DFT results

Q: What does r2SCAN+D3(BJ) give for CuSiSO2 [Pmc2_1, orthorhombic] (remark: doubtful: the k-mesh, or the interpolation on it, may be too coarse)?
A: The maximum local spin moment is 0.273 μ_B.

Q: What does r2SCAN+rVV10 give for CuSiO3 [Pmma] (-3% uniaxial strain along [010]) (remark: not the ground state)?
A: The maximum local spin moment is 0.691 μ_B.

Task: estimate the HSE12 result for Co3PtN [Pm-3m, cubic].
Answer: maximum local spin moment 2.033 μ_B

Q: What does HSE06 give for Ba2SrRuO6 [I4/m, tetragonal] (under biaxial strain of -0.5% in the (001) plane) (remark: not the ground state)?
A: The maximum local spin moment is 1.173 μ_B, the E(ε) − E(0) is 0.504 meV/atom and the average of the two in-plane principal stresses (tension taken as positive) is -1.042 GPa.

Task: estimate the PBEsol+U+SOC result for VGaF6 [R-3, rhombohedral] (under biaxial strain of +1.5% in the (0001) plane).
Answer: maximum local spin moment 1.885 μ_B and maximum on-site orbital magnetic moment (absolute value) 0.047 μ_B

Q: What does LDA give for MgMnC2O6 [R-3, rhombohedral] (under biaxial strain of -0.5% in the (10-10) plane)?
A: The maximum local spin moment is 4.815 μ_B.

Q: What does r2SCAN+rVV10 give for CaMnS2O8 [C2/m, monoclinic]?
A: The maximum local spin moment is 4.380 μ_B.

Q: What does LDA give for O [P4_2/mnm, tetragonal] (pressurized to 1.5 GPa)?
A: The maximum local spin moment is 0.565 μ_B.

Task: estimate the PBEsol+SOC result for CsOsF6 [R-3m, rhombohedral] (under +3.6% shear between [1-100] and [11-20]).
Answer: maximum local spin moment 2.024 μ_B and maximum on-site orbital magnetic moment (absolute value) 0.146 μ_B

Task: estimate the r2SCAN+rVV10 result for AgMnInTe3 [P1, triclinic] (under biaxial strain of +3% in the (100) plane, other dimensions fixed).
Answer: maximum local spin moment 4.533 μ_B

Task: estimate the r²SCAN result for ordered Mo0.5W0.5F5 [P-1, triclinic].
Answer: maximum local spin moment 0.847 μ_B

Task: estimate the WC result for K2FeGeTe4 [I-42m, tetragonal].
Answer: maximum local spin moment 3.145 μ_B

Q: What does r2SCAN+SOC give for CsGdO2 [P6_3/mmc, hexagonal]?
A: The maximum local spin moment is 6.728 μ_B and the maximum on-site orbital magnetic moment (absolute value) is 0.002 μ_B.

Q: What does optB88-vdW give for Na2InRhCl6 [R3, rhombohedral]?
A: The maximum local spin moment is 1.641 μ_B.

Task: estimate the LDA+U+SOC result for GdScO2 [R-3m, rhombohedral] (pressurized to 12 GPa).
Answer: maximum local spin moment 6.807 μ_B and maximum on-site orbital magnetic moment (absolute value) 0.015 μ_B

Q: What does WC give for FeCuC5N6O [I4mm]?
A: The maximum local spin moment is 0.632 μ_B.

Task: estimate the HSEsol result for ordered EuFe2As0.5P1.5 [Amm2, orthorhombic] (keeping the Eu2Pd4AsP3 lattice).
Answer: maximum local spin moment 6.929 μ_B

Task: estimate the r²SCAN result for Mn2OSe [I-42d, tetragonal] (remark: not the ground state).
Answer: maximum local spin moment 4.232 μ_B

Task: estimate the MS-B86bl result for TiCrSn2O8 [Immm, orthorhombic].
Answer: maximum local spin moment 2.012 μ_B

Task: estimate the LDA result for NaMoTl2F6 [Fm-3m] (+2% biaxial strain in the (111) plane).
Answer: maximum local spin moment 2.519 μ_B

Q: What does TASK give for SrVZnF6 [P312, trigonal]?
A: The maximum local spin moment is 2.803 μ_B.

Task: estimate the r2SCAN+SOC result for CoPdCu2N [P4/mmm, tetragonal].
Answer: maximum local spin moment 1.635 μ_B and maximum on-site orbital magnetic moment (absolute value) 0.107 μ_B

Q: What does HISS give for MgCuZn3O5 [Imm2]?
A: The maximum local spin moment is 0.842 μ_B.

Task: estimate the PBEsol result for NaRuF6 [R-3, rhombohedral] (remark: doubtful: it relaxed to a cell whose proportions differ from the given one's by over 8%).
Answer: maximum local spin moment 1.722 μ_B